NbBiO4 (space group Cc, No. 9) by r2SCAN+D3 → total width of the hyperbolic ranges 590 cm⁻¹, lowest optical vibration 69 cm⁻¹